First-principles data

C18H14O2Se2 (P-1) | HSE06+D3 | longest C–X distance (X = first-shell neighbor) 1.424 angstrom
C22H14 (P-1), at p = 1 GPa | HSE06+D3 | longest C–X distance (X = first-shell neighbor) 1.446 angstrom | volumetric change -6.517 %
C20H16Br2 (P-1), +1.5% biaxial strain in the (001) plane | HSE06+D3 | longest C–X distance (X = first-shell neighbor) 1.486 angstrom | strain perpendicular to the (001) plane -1.406 %
Zr3W3C5 (Cm), -2% biaxial strain in the (001) plane | r²SCAN | longest C–X distance (X = first-shell neighbor) 2.333 angstrom | strain perpendicular to the (001) plane 1.392 %